At the HSE06 (partly with r2SCAN force constants) + T-matrix and Boltzmann transport level, a substitutional Ta impurity at the B site in zinc-blende BP in #216 (charge +2, Ta relaxed off the site, no free-carrier scattering) (remark: the same calculation in r2SCAN missed its lab check on dopants that give free carriers; rough, as it's largely extrapolated to long waves; from a small supercell, whose images affect the defect strongly) shows a lattice thermal conductivity at 300 K (1e21 defects/cm³) of 27.0 W/(m K). At the PBEsol (partly with r2SCAN force constants) + T-matrix and Boltzmann transport level, a substitutional W impurity at the C site in β-SiC (charge +4, W relaxed off the site, like an interstitial beside a vacancy, no free-carrier scattering, 1e20 defects/cm³) (remark: the same calculation in r2SCAN missed its lab check on dopants that give free carriers; the defect's scattering is probably a little low; may not be converged in the phonon mesh) shows a lattice thermal conductivity at 300 K (free paths limited by boundaries to 20 nm) of 22.0 W/(m K), a lattice thermal conductivity at 300 K (free paths limited by boundaries to 100 nm) of 36.4 W/(m K) and a lattice thermal conductivity at 300 K (free paths limited by boundaries to 1000 nm) of 47.4 W/(m K). According to PBEsol (partly with r2SCAN force constants) + T-matrix and Boltzmann transport, a substitutional As impurity at the Ga site in hexagonal GaN (charge +2, no free-carrier scattering, 1e20 defects/cm³, averaged over directions) (remark: the same calculation in r2SCAN missed its lab check on dopants that give free carriers) has a lattice thermal conductivity at 300 K (with only the defect's mass change) of 222 W/(m K). At the PBEsol (partly with r2SCAN force constants) + T-matrix and Boltzmann transport level, a substitutional Zr impurity at the Si site in beta-Si3N4 (neutral, averaged over directions) (remark: the same calculation in r2SCAN missed its lab check; may not be converged in the phonon mesh; rough, as it's largely extrapolated to long waves; this method makes the pure crystal's conductivity far too high) shows a lattice thermal conductivity at 300 K (1e21 defects/cm³) of 19.9 W/(m K). According to PBEsol (partly with r2SCAN force constants) + T-matrix and Boltzmann transport, C on O's site in MgO in Fm-3m (neutral, 2 unpaired electrons, 1e20 defects/cm³) (remark: the same calculation in r2SCAN missed its lab check; leaves out scattering by the defect's spin or reorientation; the change in the bonds probably reaches beyond the atoms calculated) has a lattice thermal conductivity at 300 K (with only the defect's mass change) of 54.0 W/(m K) and a lattice thermal conductivity at 300 K (with only the defect's force-constant change) of 44.2 W/(m K). According to r2SCAN + T-matrix and Boltzmann transport, a substitutional Mg impurity at the Zn site in rhombohedral ZnInGaO4 in #160 (ordered model, neutral, averaged over directions) (remark: this method missed its lab check; the real, disordered material conducts heat much less well) has a lattice thermal conductivity at 300 K (1e17 defects/cm³) of 24.8 W/(m K), a lattice thermal conductivity at 300 K (1e18 defects/cm³) of 24.7 W/(m K), a lattice thermal conductivity at 300 K (1e19 defects/cm³) of 24.6 W/(m K), a lattice thermal conductivity at 300 K (1e20 defects/cm³) of 23.4 W/(m K) and a lattice thermal conductivity at 300 K (1e21 defects/cm³) of 18.3 W/(m K). According to HSE06 (partly with r2SCAN force constants) + T-matrix and Boltzmann transport, a substitutional B impurity at the Be site in wurtzite BeO (charge -1, B relaxed off the site, no free-carrier scattering, 1e20 defects/cm³, averaged over directions) (remark: the same calculation in r2SCAN missed its lab check on dopants that give free carriers) has a lattice thermal conductivity at 300 K (with only the defect's mass change) of 378 W/(m K). At the r2SCAN + T-matrix and Boltzmann transport level, the Si interstitial in cubic diamond (C) (charge -1, 1 unpaired electron, no free-carrier scattering, 1e20 defects/cm³) (remark: this method missed its lab check on dopants that give free carriers; leaves out scattering by the defect's spin or reorientation) shows a lattice thermal conductivity at 300 K (with only the defect's force-constant change, as if it had no mass) of 652 W/(m K). At the r2SCAN + T-matrix and Boltzmann transport level, a substitutional Hf impurity at the B site in cubic BAs (charge +1, Hf relaxed off the site, no free-carrier scattering) (remark: this method missed its lab check on dopants that give free carriers) shows a lattice thermal conductivity at 300 K (1e17 defects/cm³) of 1400 W/(m K), a lattice thermal conductivity at 300 K (1e18 defects/cm³) of 1050 W/(m K), a lattice thermal conductivity at 300 K (1e19 defects/cm³) of 353 W/(m K) and a lattice thermal conductivity at 300 K (1e20 defects/cm³) of 82.7 W/(m K). At the HSE06 (partly with r2SCAN force constants) + T-matrix and Boltzmann transport level, a substitutional Fe impurity at the In site in bixbyite In2O3 (S6-symmetric In site, charge +2, 3 unpaired electrons, no free-carrier scattering) (remark: the same calculation in r2SCAN missed its lab check on dopants that give free carriers; the defect's scattering is probably a little low; leaves out scattering by the defect's spin or reorientation; the change in the bonds probably reaches beyond the atoms calculated) shows a lattice thermal conductivity at 300 K (1e17 defects/cm³) of 12.8 W/(m K), a lattice thermal conductivity at 300 K (1e18 defects/cm³) of 12.7 W/(m K), a lattice thermal conductivity at 300 K (1e19 defects/cm³) of 12.6 W/(m K), a lattice thermal conductivity at 300 K (1e20 defects/cm³) of 11.5 W/(m K) and a lattice thermal conductivity at 300 K (1e21 defects/cm³) of 7.60 W/(m K). According to HSE06 (partly with r2SCAN force constants) + T-matrix and Boltzmann transport, a substitutional Ge impurity at the Al site in corundum (Al2O3) (charge +1, no free-carrier scattering, 1e20 defects/cm³) (remark: the same calculation in r2SCAN missed its lab check on dopants that give free carriers; the defect's scattering is probably a little low) has a lattice thermal conductivity at 300 K (perpendicular to c) of 32.3 W/(m K) and a lattice thermal conductivity at 300 K (along c) of 33.4 W/(m K). At the r2SCAN + T-matrix and Boltzmann transport level, the Fe interstitial in diamond cubic Si (charge +1, 3 unpaired electrons, no free-carrier scattering) (remark: this method missed its lab check on dopants that give free carriers; leaves out scattering by the defect's spin or reorientation; rough, as its electronic state depends on the k-points) shows a lattice thermal conductivity at 300 K (1e17 defects/cm³) of 164 W/(m K), a lattice thermal conductivity at 300 K (1e18 defects/cm³) of 161 W/(m K), a lattice thermal conductivity at 300 K (1e19 defects/cm³) of 141 W/(m K), a lattice thermal conductivity at 300 K (1e20 defects/cm³) of 85.3 W/(m K) and a lattice thermal conductivity at 300 K (1e21 defects/cm³) of 33.8 W/(m K). At the r2SCAN + T-matrix and Boltzmann transport level, Si on Sb's site in zinc-blende GaSb in F-43m (charge -1, no free-carrier scattering) (remark: this method missed its lab check on dopants that give free carriers; the defect's scattering is probably a little low) shows a lattice thermal conductivity at 300 K (1e17 defects/cm³) of 36.2 W/(m K), a lattice thermal conductivity at 300 K (1e18 defects/cm³) of 36.1 W/(m K), a lattice thermal conductivity at 300 K (1e19 defects/cm³) of 34.7 W/(m K), a lattice thermal conductivity at 300 K (1e20 defects/cm³) of 26.5 W/(m K) and a lattice thermal conductivity at 300 K (1e21 defects/cm³) of 11.5 W/(m K). According to HSE06 (partly with r2SCAN force constants) + T-matrix and Boltzmann transport, the N interstitial in ZB GaAs (charge -1, no free-carrier scattering, 1e20 defects/cm³) (remark: the same calculation in r2SCAN missed its lab check on dopants that give free carriers; the defect's scattering is probably a little low; from a small supercell, whose images affect the defect strongly; rough, as an atom is too loosely held to be harmonic) has a lattice thermal conductivity at 300 K (with only the defect's force-constant change, as if it had no mass) of 20.7 W/(m K). At the HSE06 (partly with r2SCAN force constants) + T-matrix and Boltzmann transport level, the O interstitial in wurtzite AlN in #186 (charge +1, 1 unpaired electron, no free-carrier scattering, averaged over directions) (remark: the same calculation in r2SCAN missed its lab check on dopants that give free carriers; the defect's scattering is probably a little low; leaves out scattering by the defect's spin or reorientation) shows a lattice thermal conductivity at 300 K (1e17 defects/cm³) of 340 W/(m K), a lattice thermal conductivity at 300 K (1e18 defects/cm³) of 335 W/(m K), a lattice thermal conductivity at 300 K (1e19 defects/cm³) of 298 W/(m K), a lattice thermal conductivity at 300 K (1e20 defects/cm³) of 186 W/(m K) and a lattice thermal conductivity at 300 K (1e21 defects/cm³) of 77.6 W/(m K). According to HSE06 (partly with r2SCAN force constants) + T-matrix and Boltzmann transport, phosphorus vacancies in zinc-blende InP in #216 (charge +3, no free-carrier scattering, 1e20 defects/cm³) (remark: the same calculation in r2SCAN missed its lab check on dopants that give free carriers; the defect's scattering is probably a little low; a lower structure may have been missed; this charge state may not be the stable one) has a lattice thermal conductivity at 300 K (free paths limited by boundaries to 20 nm) of 3.18 W/(m K), a lattice thermal conductivity at 300 K (free paths limited by boundaries to 100 nm) of 5.90 W/(m K) and a lattice thermal conductivity at 300 K (free paths limited by boundaries to 1000 nm) of 9.64 W/(m K). According to PBEsol (partly with r2SCAN force constants) + T-matrix and Boltzmann transport, a substitutional Zr impurity at the Sn site in rutile SnO2 in #136 (neutral, averaged over directions) (remark: the same calculation in r2SCAN missed its lab check) has a lattice thermal conductivity at 300 K (1e17 defects/cm³) of 38.4 W/(m K), a lattice thermal conductivity at 300 K (1e18 defects/cm³) of 38.3 W/(m K), a lattice thermal conductivity at 300 K (1e19 defects/cm³) of 38.0 W/(m K), a lattice thermal conductivity at 300 K (1e20 defects/cm³) of 35.5 W/(m K) and a lattice thermal conductivity at 300 K (1e21 defects/cm³) of 26.1 W/(m K). According to PBEsol (partly with r2SCAN force constants) + T-matrix and Boltzmann transport, a substitutional F impurity at the O site in wurtzite ZnO in #186 (charge +1, no free-carrier scattering, 1e20 defects/cm³, averaged over directions) (remark: the same calculation in r2SCAN missed its lab check on dopants that give free carriers; the defect's scattering is probably a little low) has a lattice thermal conductivity at 300 K (with only the defect's force-constant change) of 38.9 W/(m K). At the HSE06 (partly with r2SCAN force constants) + T-matrix and Boltzmann transport level, P on Ge's site in diamond-cubic Ge in Fd-3m (charge +1, no free-carrier scattering, 1e20 defects/cm³) (remark: the same calculation in r2SCAN missed its lab check on dopants that give free carriers) shows a lattice thermal conductivity at 300 K (free paths limited by boundaries to 20 nm) of 8.08 W/(m K), a lattice thermal conductivity at 300 K (free paths limited by boundaries to 100 nm) of 17.6 W/(m K) and a lattice thermal conductivity at 300 K (free paths limited by boundaries to 1000 nm) of 33.2 W/(m K). According to PBEsol (partly with r2SCAN force constants) + T-matrix and Boltzmann transport, Y on Hf's site in monoclinic HfO2 in P21/c (charge -1, no free-carrier scattering, averaged over directions) (remark: the same calculation in r2SCAN missed its lab check on dopants that give free carriers; the defect's scattering is probably a little low; the host's anharmonic force constants fit less well than usual) has a lattice thermal conductivity at 300 K (1e17 defects/cm³) of 13.1 W/(m K), a lattice thermal conductivity at 300 K (1e18 defects/cm³) of 13.1 W/(m K), a lattice thermal conductivity at 300 K (1e19 defects/cm³) of 13.0 W/(m K), a lattice thermal conductivity at 300 K (1e20 defects/cm³) of 12.3 W/(m K) and a lattice thermal conductivity at 300 K (1e21 defects/cm³) of 9.00 W/(m K). According to HSE06 (partly with r2SCAN force constants) + T-matrix and Boltzmann transport, a substitutional Sb impurity at the P site in zinc-blende GaP in #216 (neutral) (remark: the same calculation in r2SCAN missed its lab check) has a lattice thermal conductivity at 300 K (1e17 defects/cm³) of 113 W/(m K), a lattice thermal conductivity at 300 K (1e18 defects/cm³) of 107 W/(m K), a lattice thermal conductivity at 300 K (1e19 defects/cm³) of 81.1 W/(m K), a lattice thermal conductivity at 300 K (1e20 defects/cm³) of 44.2 W/(m K) and a lattice thermal conductivity at 300 K (1e21 defects/cm³) of 19.3 W/(m K). At the HSE06 (partly with r2SCAN force constants) + T-matrix and Boltzmann transport level, a substitutional Ta impurity at the In site in zinc-blende InAs in #216 (charge +2, no free-carrier scattering, 1e20 defects/cm³) (remark: the same calculation in r2SCAN missed its lab check on dopants that give free carriers; the defect's scattering is probably a little low; the change in the bonds probably reaches beyond the atoms calculated; from a small supercell, whose images affect the defect strongly) shows a lattice thermal conductivity at 300 K (free paths limited by boundaries to 20 nm) of 2.55 W/(m K), a lattice thermal conductivity at 300 K (free paths limited by boundaries to 100 nm) of 4.86 W/(m K) and a lattice thermal conductivity at 300 K (free paths limited by boundaries to 1000 nm) of 8.91 W/(m K). At the PBEsol (partly with r2SCAN force constants) + T-matrix and Boltzmann transport level, a substitutional C impurity at the Al site in zinc-blende AlP (charge +1, no free-carrier scattering, 1e20 defects/cm³) (remark: the same calculation in r2SCAN missed its lab check on dopants that give free carriers; the defect's scattering is probably a little low) shows a lattice thermal conductivity at 300 K (free paths limited by boundaries to 20 nm) of 9.06 W/(m K), a lattice thermal conductivity at 300 K (free paths limited by boundaries to 100 nm) of 18.2 W/(m K) and a lattice thermal conductivity at 300 K (free paths limited by boundaries to 1000 nm) of 34.6 W/(m K). At the PBEsol (partly with r2SCAN force constants) + T-matrix and Boltzmann transport level, a substitutional Sn impurity at the Sb site in cubic AlSb in #216 (charge -1, no free-carrier scattering, 1e20 defects/cm³) (remark: the same calculation in r2SCAN missed its lab check on dopants that give free carriers; the defect's scattering is probably a little low; the change in the bonds probably reaches beyond the atoms calculated) shows a lattice thermal conductivity at 300 K (with only the defect's force-constant change) of 35.9 W/(m K).